Calculated properties

According to r2SCAN+rVV10, radium gold americium selenide (RaAuAmSe3) [Cmcm] has a normalized first moment of the occupied Se 4p projected density of states about E_F of -2.65 eV.

According to r2SCAN+rVV10, SnAs [I4mm] has a normalized first moment of the occupied As 4p projected density of states about E_F of -3.38 eV.

According to r2SCAN+rVV10, As2 La4 Se1 Sn1 [P2/m] has a normalized first moment of the occupied Se 4p projected density of states about E_F of -3.57 eV.

According to r2SCAN+rVV10, scandium tin telluride (ScSnTe) [P4/nmm] has a normalized first moment of the occupied Te 5s projected density of states about E_F of -11.25 eV, a Te 5p electron count per atom (filled states) of 4.5 and a normalized first moment of the occupied Te 5p projected density of states about E_F of -2.88 eV.

At the r2SCAN+rVV10 level, As3 La6 Sb2 Se1 [C2/m] shows a normalized first moment of the occupied Sb 5p projected density of states about E_F of -2.02 eV, an As 4s electron count per atom (filled states) of 1.5, a normalized first moment of the occupied As 4s projected density of states about E_F of -10.35 eV, an As 4p electron count per atom (filled states) of 3.8, a normalized first moment of the occupied As 4p projected density of states about E_F of -2.37 eV and a Se 4p electron count per atom (filled states) of 4.6.

At the r2SCAN+rVV10 level, lanthanum tin bismuth telluride (La8SnBi3Te4) [R-3m] shows a normalized first moment of the occupied Sn 5p projected density of states about E_F of -1.41 eV, a Bi 6s electron count per atom (filled states) of 1.6, a normalized first moment of the occupied Bi 6s projected density of states about E_F of -10.83 eV, a Bi 6p electron count per atom (filled states) of 3.7, a normalized first moment of the occupied Bi 6p projected density of states about E_F of -2.29 eV and a Te 5s electron count per atom (filled states) of 1.6.

According to DFT (r2SCAN), As2 Hf3 P2 Zr1 [P3m1] has a normalized first moment of the occupied As 4p projected density of states about E_F of -3.56 eV, a P 3p electron count per atom (filled states) of 3.7 and a normalized first moment of the occupied P 3p projected density of states about E_F of -4.53 eV.

At the r2SCAN+rVV10 level, lanthanum telluride (LaTe2) [Pma2] shows a normalized first moment of the occupied Te 5p projected density of states about E_F of -3.05 eV.